Calculated properties

compound & space group & system & method & remark & result \\
\hline
(110)-oriented AuSn$_4$Sb$_2$ surface & C2/m, monoclinic & 7.9 Å film & GGA-PBEsol & - & electronic density of states near the Fermi level (within about 0.2 eV) 0.334 states/eV per atom \\
KSnFI$_2$ & P2$_1$/m, monoclinic & substitutional Te impurity at the I site (5-fold site), 1 in 12 & HSE06+D3(BJ) & - & theoretical largest eigenvalue gap in the neighborhood of the Fermi level 2.259 eV; theoretical energy separation between the highest filled and lowest empty states 0.658 eV; net spin magnetic moment per cell 1 Bohr magnetons; largest atomic spin magnetic moment 0.285 Bohr magnetons \\
Sr$_3$MgN & R$\bar{3}$m, rhombohedral & substitutional F impurity at the N site, 1 in 7 & r²SCAN & - & electronic density of states near the Fermi level (within about 0.4 eV) 0.694 states/eV per atom \\
MnCoPtGa & F$\bar{4}$3m, cubic & - & HSEsol & - & theoretical E$_g$ 0.00 eV \\
CuPtSb & Cmce, orthorhombic & - & optPBE-vdW & doubtful: it includes the strain energy of another functional's geometry & formation energy per atom -0.19 eV per atom \\
(100)-oriented AgCd$_2$GaO$_4$ surface & I$\bar{4}$2m, tetragonal & 5.1 Å film & r2SCAN+D3(BJ) & - & valence band maximum below the vacuum level 6.41 eV \\
Au2Cu4Sn5Bi & P3m1 & - & HSE & - & electronic density of states near the Fermi level (within about 0.4 eV) 0.314 states/eV per atom \\
ordered Sn$_{0.5}$Si$_{0.25}$Ge$_{0.25}$O$_2$ & C2, monoclinic & - & GGA-PBEsol & - & cell volume per atom 15.8 Å3/atom \\
ordered Rb$_{0.5}$Li$_{0.5}$HBr$_2$ & I222, orthorhombic & - & HSE & - & harmonic average of the effective mass of holes over crystal directions 1.540 mₑ \\
(010)-oriented ordered Ba$_{0.5}$Sr$_{0.5}$Ge surface & Pmc2$_1$, orthorhombic & 18.8 Å film & GGA-PBEsol & - & workfunction 2.58 eV \\
KBa$_4$Bi$_3$O & I4/mcm, tetragonal & neutral vacancy on the O sublattice, 36-atom cell & r²SCAN & - & avg. 1NN radial relaxation around the defect (+ outward, − inward) 0.307 Å; maximum atomic displacement in the host lattice 0.325 Å \\
MgAuIn & - & (110)-oriented film, about 9 Å thick & HSE & - & electronic density of states near the Fermi level (within about 0.2 eV) 0.324 states/eV per atom \\
CaLa$_2$ZrO$_6$ & P2$_1$/c, monoclinic & - & GGA-PBEsol & - & frequency of the lowest Γ-point optical mode (negative values denote imaginary frequencies) 69.84 cm⁻¹ \\
Hf$_2$PtS$_5$Se & P3m1, trigonal & substitutional Te impurity at the Se site, 1 in 4 & vdW-DF3-opt1 & - & theoretical energy separation between the highest filled and lowest empty states 0.135 eV \\
(010)-oriented Y$_2$LuScO$_6$ surface & P2$_1$/c, monoclinic & 10.9 Å film & GGA-PBEsol & - & electron affinity (EA) 2.18 eV \\
Ag2Au2AsF & Fdd2 & (010) surface, 3.6 Å film & GGA-PBEsol & - & average nearest-neighbor distance ⟨d$_{NN}$⟩ 2.280 Å; film thickness measured between the outermost atomic centers 2.936 Å; minimum nearest-neighbour distance 2.106 Å \\
(010)-oriented LuYO$_4$ surface & Cm, monoclinic & 9.1 Å film & TM & doubtful: it includes the strain energy of another functional's geometry & surface formation energy 1.61 J m⁻² \\
CsMgH$_3$ & R$\bar{3}$m, rhombohedral & - & r²SCAN & - & formation energy per atom -0.34 eV per atom \\
(100)-oriented Ba$_2$CuO$_3$ surface & Immm, orthorhombic & 3.8 Å film & r2SCAN+rVV10 & - & theoretical E$_g$ 0.00 eV \\
RuBiO$_4$ & Cmcm, orthorhombic & - & HSE & - & largest atomic spin magnetic moment 1.206 Bohr magnetons \\
TaMoN & P4/nmm & As substituting for N, 25% As & GGA-PBEsol & - & electronic density of states near the Fermi level (within about 0.4 eV) 0.429 states/eV per atom \\
Ca$_6$Si$_2$NF & Fm$\bar{3}$m, cubic & - & GGA-PBEsol & doubtful: the gap is so narrow that the bands may be crossed or inverted & theoretical E$_g$ 0.10 eV \\
(001)-oriented PtCu$_2$ surface & I4$_1$/amd, tetragonal & 22.3 Å film & r²SCAN & - & electronic density of states near the Fermi level (within about 0.2 eV) 0.458 states/eV per atom \\
Sc$_8$CS$_4$ & R$\bar{3}$m, rhombohedral & - & TM & - & electronic density of states near the Fermi level (within about 0.4 eV) 0.563 states/eV per atom \\